Compound & Symmetry & Case & Functional & Remark & Result \\
\hline
AlH$_3$ & Pnnm, #58 & -4.5% biaxial strain parallel to (010), zero out-of-plane strain & PET-OMat-S+D3(BJ) (machine-learned potential) & - & E$_{strain}$ 13.36 meV atom⁻¹; average in-plane stress (σ$_{xx}$ + σ$_{yy}$)/2 (tensile > 0) -5.454 GPa \\
As$_3$Ga$_2$In & I$\bar{4}$m2, #119 & under biaxial strain of -0.8% in the (001) plane & DFT-PBEsol & - & E$_{strain}$ 1.038 meV atom⁻¹; average in-plane stress (σ$_{xx}$ + σ$_{yy}$)/2 (tensile > 0) -0.795 GPa \\
Al$_7$Ni & C2/m, #12 & under biaxial strain of -2.25% in the (001) plane & DFT-PBEsol & - & E$_{strain}$ 9.361 meV atom⁻¹; average in-plane stress (σ$_{xx}$ + σ$_{yy}$)/2 (tensile > 0) -4.684 GPa \\
Ge$_2$N$_2$O & Cmc2$_1$, #36 & under biaxial strain of +2% in the (001) plane & PET-OMAD-S (machine-learned potential) & - & E$_{strain}$ 6.148 meV atom⁻¹; average in-plane stress (σ$_{xx}$ + σ$_{yy}$)/2 (tensile > 0) 4.071 GPa \\
NaS$_2$V & C2/m, #12 & under biaxial strain of +1.5% in the (001) plane & MACE-MPA-0 (machine-learned potential) & - & E$_{strain}$ 1.639 meV atom⁻¹; average in-plane stress (σ$_{xx}$ + σ$_{yy}$)/2 (tensile > 0) 0.948 GPa \\
W2MoN3 & Amm2 & -1.5% biaxial strain in the (010) plane & DFT-PBE & doubtful & E$_{strain}$ 11.48 meV atom⁻¹ \\
In8P7As & R3 & -3.6% uniaxial strain along [0001] & PET-MAD-S 1.6 (machine-learned potential) & - & E$_{strain}$ 8.846 meV atom⁻¹; σ$_{uniaxial}$ (tensile > 0) -3.234 GPa \\
Mg$_2$O$_4$Si & P$\bar{3}$m1, #164 & +2% strain applied along the [0001] axis & MACE-MPA-0 (machine-learned potential) & - & E$_{strain}$ 3.931 meV atom⁻¹; σ$_{uniaxial}$ (tensile > 0) 5.848 GPa \\
MoVZn$_6$ & P4/mmm, #123 & under biaxial strain of +2.4% in the (100) plane & PET-MAD-S 1.6 (machine-learned potential) & - & E$_{strain}$ 9.534 meV atom⁻¹; average in-plane stress (σ$_{xx}$ + σ$_{yy}$)/2 (tensile > 0) 4.570 GPa \\
Co$_2$Rh$_3$Ru & C2/m, #12 & under biaxial strain of +1.2% in the (001) plane & DFT-PBEsol & doubtful & E$_{strain}$ 6.203 meV atom⁻¹ \\
C$_2$SiTaTi$_2$ & P6$_3$mc, #186 & under biaxial strain of +1.5% in the (0001) plane & DFT-PBE & doubtful & E$_{strain}$ 5.377 meV atom⁻¹ \\
ordered Hf$_{0.5}$Zr$_{0.5}$Se$_2$ & I$\bar{4}$m2, #119 & under biaxial strain of +0.75% in the (001) plane & PET-OMat-S (machine-learned potential) & - & E$_{strain}$ 1.670 meV atom⁻¹; average in-plane stress (σ$_{xx}$ + σ$_{yy}$)/2 (tensile > 0) 1.289 GPa \\
CdO$_2$Pb & - & two-dimensional crystal, biaxial in-plane strain ε = +1% & SevenNet-0+D3(BJ) (machine-learned potential) & - & E$_{strain}$ 1.376 meV atom⁻¹; mean in-plane stress (σ$_{xx}$ + σ$_{yy}$)/2 (negative in compression) 0.495 N/m \\
Nb6AsP5 & Imm2 & +2.4% uniaxial strain along [010], other dimensions held & MACE-MPA-0 (machine-learned potential) & - & E$_{strain}$ 9.237 meV atom⁻¹; σ$_{uniaxial}$ (tensile > 0) 7.440 GPa \\
CdHg4S5 & I-4m2 & +4.5% uniaxial strain along [110], other dimensions held & Stillinger-Weber (force field) & - & E$_{strain}$ 14.36 meV atom⁻¹; σ$_{uniaxial}$ (tensile > 0) 3.998 GPa \\
wurtzite CdSe & - & +1% strain applied along the [0001] axis & Stillinger-Weber (force field) & - & E$_{strain}$ 0.755 meV atom⁻¹; σ$_{uniaxial}$ (tensile > 0) 0.852 GPa \\